LaAgO3 (Ama2) by rSCAN → median of the energy distribution of optical transitions 3.930 eV
SiSn (F-43m) by GGA-PBEsol → atomic volume 27 A^3/atom
CoRu (Pmma) by r²SCAN → density of states within about 0.4 eV of the Fermi energy 1.069 states/eV per atom, near-E$_{F}$ spin polarization 2.49 %, largest local magnetic moment (spin contribution) 1.532 μ_B
AgAuCa$_{4}$O$_{6}$ (C2/m), 2:2 superlattice by r²SCAN → crystallographic density D$_{x}$ 5.658 g/cm3, mean nearest-neighbour distance 2.203 Å, length of lattice vector a 10.37 Å, unit-cell parameter b 4.652 Å, c-axis length 13.89 Å, angle between the a and c axes of the conventional cell 100.7 degrees
B$_{2}$PSb (Pmc2$_{1}$) by r²SCAN → m$_{h}$* (harmonic average over directions) 0.314 m_e
MoNbS$_{4}$ (R3m), 1:1 superlattice by r2SCAN+rVV10 → E$_{f}$ -1.2 eV per atom
C$_{2}$MoV (P3m1), 2:2 superlattice by DFT-LDA (remark: doubtful: it includes the strain energy of another functional's geometry) → E$_{f}$ -0.2 eV per atom
BaGa3Si (I4mm) by PET-MAD-S 1.6 (machine-learned potential) → E$_{f}$ -0.4 eV per atom
CuNiO$_{2}$ (Pmmm), 1:1 superlattice by GGA-PBEsol → density of states within about 0.4 eV of the Fermi energy 0.524 states/eV per atom, polycrystalline shear modulus in the Voigt-Reuss-Hill approximation 37.28 GPa, VRH-averaged elastic modulus E 104.7 GPa, isotropic Poisson ratio (VRH) 0.404, aggregate compressional wave velocity V$_{P}$ 6.061 km/s, transverse elastic wave velocity in the polycrystal 2.432 km/s
AlNi$_{2}$ (I4/mcm) by HSE → E$_{f}$ -0.2 eV per atom
CrRu2Zn2 (I4/mmm) by GGA-PBEsol → density of states within about 0.4 eV of the Fermi energy 0.775 states/eV per atom
S$_{2}$Se$_{6}$SnTiZr$_{2}$ (Cm), 2:2 superlattice by r²SCAN (remark: doubtful: it includes the strain energy of another functional's geometry) → E$_{f}$ -1.2 eV per atom